Simulation summary

reactant complex of the gas-phase reaction Si(CH3)3(N(CH3)2) + Si(O)(OSiH3)2 → Si(CH3)3(OSi(OSiH3)2(N(CH3)2)), singlet; second reactant: a molecular model of a silanone, which is an Si=O; surface modeled: silica / ωB97X-D3(BJ) / S − S(separated reactants) at 298 K and 1 bar -224.0 J/(mol K) / sum of Hirshfeld charges on the atoms of the first reactant 0.44 e
intermediate of the gas-phase ligand exchange Rh(acac)(cod) + Al(CH3)3 → Rh(CH3)(cod) + Al(acac)(CH3)2, singlet, with both the old and the new bonds; acac: acetylacetonate, cod: 1,5-cyclooctadiene / ωB97X-D3(BJ) / S − S(separated reactants) at 298 K and 1 bar -198.1 J/(mol K) / Rh–Al distance for the extra bond between the two reactants 2.64 Å / order of the additional rhodium-aluminum bond between the two reacting species from Mayer analysis 0.25 / sum of Hirshfeld charges on the atoms of the first reactant 0.20 e
reactant complex of the gas-phase abstraction Al(CH3CH(CH3)O)(CH3)2 + OH → Al(CH3C(CH3)O)(CH3)2 + H2O, S = 1/2 / ωB97X-D3(BJ) / S − S(separated reactants) at 298 K and 1 bar -139.5 J/(mol K) / Al–O distance for the extra bond between the two reactants 1.72 Å / order of the additional aluminum-oxygen bond between the two reacting species from Mayer analysis 1.17 / sum of Hirshfeld charges on the atoms of the first reactant 0.26 e / net unpaired spin population on the atoms from the first reactant 0.98
pre-reactive complex for the protonolysis reaction MoCl4 + CH3OH → Mo(CH3O)Cl3 + HCl in the gas phase, S = 1 / ωB97X-D3(BJ) / S − S(separated reactants) at 298 K and 1 bar -145.4 J/(mol K) / sum of Hirshfeld charges on the atoms of the first reactant -0.19 e / net unpaired spin population on the atoms from the first reactant 1.96